Calculated properties

According to HSE06 ΔSCF on r2SCAN+rVV10 geometries, a C atom (bonded to 3 H and N; one of 2 alike) of intact adsorbed SiMe3(NMe2) on (001)-oriented anatase TiO2 after surface hydroxylation (4.7 × 10¹⁴ terminal OH groups/cm²) (surface coverage 0.78 nm⁻²) (remark: its lab check passed, but had no case like this; the real surface's full reconstruction is left out; at best metastable, as a reacted form is lower) has a BE(C 1s) relative to E_vac of the surface prior to adsorption (single-line experimental calibration) of 290.63 eV. According to scalar-relativistic CCSD(T), an isolated pair of neutral V and Cs atoms (lowest electronic state found, spin-unrestricted) (remark: less sure, as one determinant describes the pair poorly; unlike r2SCAN's) has a twice the total spin projection (2S_z) at 2.2 Å of 4, a twice the total spin projection (2S_z) at 2.4 Å of 4, a twice the total spin projection (2S_z) at 2.6 Å of 4 and a twice the total spin projection (2S_z) at 2.8 Å of 4. At the r2SCAN on r2SCAN+rVV10 geometries level, a surface Mo atom (bonded to O and 10 Mo, and to O of the adsorbate; 1.0 Å below the adsorbate-free surface's top heavy atom) beside intact adsorbed AlMe2(OiPr) on 0.5 ML O(3-fold hollow)/Mo(110)-(2×1) (surface coverage 0.89 nm⁻²) (remark: at best metastable, as a reacted form is lower) shows a net Bader charge of the molybdenum atom in the ground state of 0.57 e and a final-state Bader charge of Mo, including the core-hole charge of 0.14 e. According to ωB97M-V//ωB97X-D3(BJ), gaseous FeI(CO)3 (name: tricarbonyliodoiron) (remark: a ground state's spin is unsure; spin-contaminated) has an energy of the optimised anion relative to the vertically formed anion of -1.20 eV. According to r²SCAN, a substitutional C impurity paired with a H interstitial in alpha-germanium (ground-state configuration in each charge state) has a (0/1−) CTL above the VBM of 0.32 eV, a dε(0/-1)/dP, referenced to the VBM of -30 meV/GPa and a rate of change with pressure of EC − ET for the (0/-1) level of 76 meV/GPa. According to r2SCAN on HSE06 geometries, a C-on-Si substitution paired with a Ge-on-Si substitution in low quartz (silicon(IV) oxide) (charge -1, spin 1/2, about C1 symmetry, nucleus: O with 1 C at 1.32 Å and 1 Ge at 2.00 Å, 2.0 Å from the atom with the most spin) (remark: this charge is never the stable one) has a ¹⁷O nuclear quadrupole coupling e²Qq/h of -8.99 MHz and a local spin population from Voronoi analysis of 0.189 electrons. According to transition-state theory on HSE06-D3(BJ)//r2SCAN+rVV10, the reaction Si(nBu)(OH)3 → C4H11O3Si* + H* (by O-H scission, opening one of the surface's Si-N bonds; Si(nBu)(OH)3 = butyltrihydroxysilane) on a-Si3N4 with 4.3 NH2/nm² and 4.3 NH/nm² (in-plane cell area 1.16 nm², pressure of the gas 10 Pa) (remark: r2SCAN+rVV10 missed its lab check on sticking probabilities; crowded by its periodic images; its edge-sharing tetrahedra may be unusually reactive; one patch of a glass that a learned potential made; the slab has a lower form) has an Arrhenius activation energy of the reaction from the adsorbed state at 250 °C of 1.03 eV, a log10 k_fwd (k_fwd in s⁻¹, adsorbed reactant) at 250 °C of 2.4, a lg(k_rev/s⁻¹), T = 250 °C of -1.7 and a log10 of the forward rate per site in s⁻¹ at 250 °C, ignoring the reverse reaction of 0.4. At the DLPNO-CCSD(T)/CBS//B3LYP-D4 plus ωB97M-V/SMD solvation with no outer waters and a literature proton hydration energy level, the aqueous equilibrium [VOF3(OH)(H2O)]⁻ ⇌ [VO2F3]²⁻ + H2O + H⁺ (remark: the same calculation in ωB97M-V/SMD missed its lab check; the method's mean absolute error on like measurements is 4.4 log units; a large T1 diagnostic) shows a negative base-10 logarithm of the acid dissociation constant at 25 °C of 4.2. At the ωB97M-V/SMD//B3LYP-D4 level, the aqueous GeH(SiH3)2-SiH3 + OH⁻ reaction (Ge–Si cleavage, SiGe cluster model) (extra explicit H2O: 3, etchant: 1 mol/L, pathway: direct, no adduct) (remark: this method missed its lab check; ωB97M-V's barriers for Ge and SiGe are far above those from measured etch rates) shows a gas-phase electronic component of the free-energy barrier at 25 °C of 14.4 kJ/mol, an implicit-solvent correction to the activation free energy at 25 °C of 63.2 kJ/mol, a zero-point energy contribution to the Gibbs free energy of activation at 25 °C of -3.7 kJ/mol, a finite-temperature enthalpy correction to the Gibbs free energy barrier (without ZPVE) at 25 °C of -0.8 kJ/mol and an activation entropy term −TΔS‡ at 25 °C of 54.3 kJ/mol. At the harmonic transition-state theory on r2SCAN+rVV10//rev-vdW-DF2 level, the dissociation of adsorbed CH2CO into adsorbed CH2C and O on Ru(0001) (remark: the same calculation in rev-vdW-DF2 missed its lab check on barriers) shows a log10(kf/s⁻¹) at 200 °C of 1.6, a log10(kf/s⁻¹) at 300 °C of 3.6, a log10(kf/s⁻¹) at 400 °C of 5.0, a common logarithm of the rate constant of the back reaction in s⁻¹ per site, at 300 °C and unit coverages of -7.0 and a log10 of the reactive sticking coefficient at 300 °C of 0.0. At the r²SCAN level, a hydroxyl's O at interstitial H (charge -1; with two electrons trapped on metals) in amorphous In-Ga mixed oxide with a molar In-to-Ga ratio of 1:2 (remark: such values missed their lab check; a learned potential made the glass; some sites may ionize in a larger cell; most sites include a lasting rearrangement of the glass; most sites are probably less stable than at charge +1) shows a mean magnitude of the ¹⁷O quadrupolar coupling constant C_Q over 8 sites of 5.88 MHz, a ¹⁷O NMR quadrupolar coupling magnitude abs(C_Q), lowest of 8 sites of 4.69 MHz, a maximum magnitude of the ¹⁷O quadrupolar coupling constant C_Q over 8 sites of 6.74 MHz and a 1σ width of the distribution of oxygen-17 quadrupolar coupling (C_Q) magnitudes over 8 sites of 0.70 MHz. According to PBE0-D3(BJ)/SMD//B3LYP-D4 with no outer waters and a literature proton hydration energy, the aqueous-phase deprotonation step [Sn(OH)2(H2O)] → [Sn(OH)3]⁻ + H⁺ (remark: the same calculation in ωB97M-V/SMD missed its lab check; the method's mean absolute error on like measurements is 4.1 log units) has a negative base-10 logarithm of the acid dissociation constant at 25 °C of 9.3. At the r2SCAN with a full core hole level, an O atom (neighbours Zn at 2.06 Å (which has 4 O), Zn at 2.07 Å (5 O), In at 2.07 Å (5 O), In at 2.19 Å (5 O); 2.52 Å from the defect) at an O vacancy (charge +2; the missing O was bonded to 3 In and 1 Zn; nearest metals Zn at 2.1 Å, In at 2.4 Å, In at 2.6 Å, In at 2.7 Å and Zn at 2.8 Å) in amorphous In-Zn mixed oxide with a molar In-to-Zn ratio of 1:1 (remark: such values missed their lab check; a learned potential made the glass) shows an O K-edge XAS onset shift vs. the same atom in the defect-free structure of -0.38 eV and a change in oxygen K-edge X-ray absorption centroid energy from that of the same atom without the defect of -0.12 eV. According to HISS, a Pt interstitial in 4H-carborundum (spin-polarized, total moment 0 μB at charge state +2 and 1 μB at charge state +1) has a mass-weighted lattice relaxation ΔQ between the +2 and +1 charge states of 2.75 amu^½ Å and a largest single-atom relaxation between charge states +2 and +1 of 0.32 Å. According to HSE06 on r2SCAN geometries, an O atom (bonded to 1 In and 2 Ga; 3.65 Å from the defect) at interstitial H (charge -1; as H on metal; nearest metals In at 1.8 Å, In at 1.9 Å, In at 2.6 Å, Zn at 3.2 Å and In at 3.6 Å) in amorphous InGaZnO4 (cooled at 270 K/ps) (remark: such values missed their lab check; a learned potential made the glass; usually not the lowest form at this charge) has a ¹⁷O NMR quadrupolar coupling parameter C_Q of 5.49 MHz. At the transition-state theory on r2SCAN+rVV10 level, the reaction CoCp2 → C10H9Co* + H* (by C-H scission; CoCp2 = bis(cyclopentadienyl)cobalt) on Cu2O(100) with 5.6 bridging OH per nm² (a model of copper's native oxide) (1.43 nm² cell, gas at 10 Pa) (remark: this method missed its lab check on sticking probabilities; a by-product's leaving isn't counted; a higher saddle may lie on the way; the product can fall back, so it assumes a further step that takes 1 s; with estimated vibrations) shows a log10(net TOF / s⁻¹) at 150 °C, without competing reactions of -6.7, a log10(net TOF / s⁻¹) at 250 °C, without competing reactions of -5.8, a log10(net TOF / s⁻¹) at 350 °C, without competing reactions of -6.6 and a log10(net TOF / s⁻¹) at 450 °C, without competing reactions of -7.6.